With RPBE on r2SCAN geometries, we obtain for an additional antimony atom in the amorphous W50Si20N30 matrix (largest interstitial voids as initial sites, relaxed, arithmetic mean over sites) (remark: the same calculation in r2SCAN missed its lab check; a learned potential made the glass; a lower path may be missing; other atoms move most in some hops; single hops understate the barrier to diffusion) a smallest single-jump activation barrier of 1.51 eV. With r2SCAN meta-GGA, we obtain for an additional rhenium atom in the amorphous Ni50Zr50 matrix (largest interstitial voids as initial sites, relaxed, arithmetic mean over sites) (remark: this method missed its lab check; a learned potential made the glass; some hops end in hardly any well; other atoms move most in some hops; single hops understate the barrier to diffusion) a smallest single-jump activation barrier of 1.03 eV. Calculations on an additional vanadium atom in the amorphous W36Si14N50 matrix (largest interstitial voids as initial sites, relaxed, arithmetic mean over sites) with r2SCAN meta-GGA (remark: this method missed its lab check; a learned potential made the glass; the glass settled further at some sites; single hops understate the barrier to diffusion) yield a smallest single-jump activation barrier of 1.28 eV and an E_sol(TS) of the lowest-barrier hop, ref. bulk V of 0.29 eV. With r2SCAN meta-GGA, we obtain for an extra Nb atom in amorphous Cu50Zr50 (relaxed from the largest voids, mean over sites) (remark: this method missed its lab check; a learned potential made the glass; other atoms move most in some hops; single hops understate the barrier to diffusion) a smallest single-jump activation barrier of 0.77 eV. With RPBE on r2SCAN geometries, we obtain for an additional potassium atom in the amorphous WSi2 matrix (largest interstitial voids as initial sites, relaxed, arithmetic mean over sites) (remark: the same calculation in r2SCAN missed its lab check; a learned potential made the glass; other atoms move most in some hops; some hops end in hardly any well; some hops don't start from their lowest state; single hops understate the barrier to diffusion) a smallest single-jump activation barrier of 0.88 eV and an E_sol(TS) of the lowest-barrier hop, ref. bulk K of 3.99 eV. Calculations on an additional yttrium atom in the amorphous Ta75Si25 matrix (largest interstitial voids as initial sites, relaxed, arithmetic mean over sites) with PBEsol on r2SCAN geometries (remark: the same calculation in r2SCAN missed its lab check; a learned potential made the glass; single hops understate the barrier to diffusion) yield a smallest single-jump activation barrier of 2.01 eV and an E_sol(TS) of the lowest-barrier hop, ref. bulk Y of 4.80 eV. Calculations on an extra Zr atom in amorphous TaC (relaxed from the largest voids, mean over sites) with r2SCAN meta-GGA (remark: this method missed its lab check; a learned potential made the glass; the glass settled further at some sites; single hops understate the barrier to diffusion) yield a smallest single-jump activation barrier of 2.67 eV. Calculations on an additional rhenium atom in the amorphous Ru80P20 matrix (largest interstitial voids as initial sites, relaxed, arithmetic mean over sites) with PBEsol on r2SCAN geometries (remark: the same calculation in r2SCAN missed its lab check; a learned potential made the glass; single hops understate the barrier to diffusion) yield a smallest single-jump activation barrier of 1.30 eV.